[r²SCAN] magnesium gallium oxide Mg6Ga2O9 (R-3m): net magnetic moment μ = 0.00 μB/atom
[r²SCAN] barium lanthanum niobium oxide BaLaNbO5 (P3): net magnetic moment μ = 0.00 μB/atom
[r²SCAN] K4BN2Cl (Pmm2): net magnetic moment μ = 0.00 μB/atom
[r2SCAN+U+rVV10] CrMn2SbS6 (C2/c) (remark: the magnetic order is undecided): net magnetic moment μ = 0.30 μB/atom